HfPt6Sb in P4/mmm | r²SCAN | absolute value of the nuclear quadrupole coupling constant of antimony 69.0 MHz | highest zero-field quadrupole resonance frequency of the Sb nuclei 20.7 MHz
IrGa2BiO8 in Cmmm, no. 65 | r²SCAN | absolute value of the nuclear quadrupole coupling constant of gallium 10.9 MHz | highest zero-field quadrupole resonance frequency of the Ga nuclei 6.16 MHz
Pt6MgLa2B in R-3m, no. 166 | r²SCAN | absolute value of the nuclear quadrupole coupling constant of magnesium 18.6 MHz | highest zero-field quadrupole resonance frequency of the Mg nuclei 5.58 MHz | electric field gradient V_zz at B -0.25 ×10²¹ V/m² | asymmetry parameter η of the B EFG tensor 0.00 | absolute value of the nuclear quadrupole coupling constant of boron 0.249 MHz | highest zero-field quadrupole resonance frequency of the B nuclei 0.125 MHz
RbV(SO4)2 in P-3 | r2SCAN+U | absolute value of the nuclear quadrupole coupling constant of vanadium 9.36 MHz | highest zero-field quadrupole resonance frequency of the V nuclei 2.01 MHz | electric field gradient V_zz at S -3.03 ×10²¹ V/m² | asymmetry parameter η of the S EFG tensor 0.00 | absolute value of the nuclear quadrupole coupling constant of sulfur 5.08 MHz | highest zero-field quadrupole resonance frequency of the S nuclei 2.54 MHz
ReAgRbBr6 in P-31c, no. 163 | r2SCAN+rVV10 | absolute value of the nuclear quadrupole coupling constant of bromine 238 MHz | highest zero-field quadrupole resonance frequency of the Br nuclei 121 MHz
TlSCN in Pbcm, no. 57 | r²SCAN | absolute value of the nuclear quadrupole coupling constant of nitrogen 2.41 MHz | highest zero-field quadrupole resonance frequency of the N nuclei 1.84 MHz | electric field gradient V_zz at S 20.3 ×10²¹ V/m² | asymmetry parameter η of the S EFG tensor 0.07 | absolute value of the nuclear quadrupole coupling constant of sulfur 34.1 MHz | highest zero-field quadrupole resonance frequency of the S nuclei 17.1 MHz
Be2MgTeO6 in C2/c, no. 15 | r²SCAN | absolute value of the nuclear quadrupole coupling constant of beryllium 0.296 MHz | highest zero-field quadrupole resonance frequency of the Be nuclei 0.153 MHz | electric field gradient V_zz at Te -13.7 ×10²¹ V/m² | asymmetry parameter η of the Te EFG tensor 0.12
C4H10Cl2N2NiO2 in P2_1/c, no. 14 | r2SCAN+rVV10 | absolute value of the nuclear quadrupole coupling constant of nickel 11.8 MHz | highest zero-field quadrupole resonance frequency of the Ni nuclei 6.02 MHz | electric field gradient V_zz at O -14.5 ×10²¹ V/m² | asymmetry parameter η of the O EFG tensor 0.62 | absolute value of the nuclear quadrupole coupling constant of oxygen 8.98 MHz | highest zero-field quadrupole resonance frequency of the O nuclei 2.53 MHz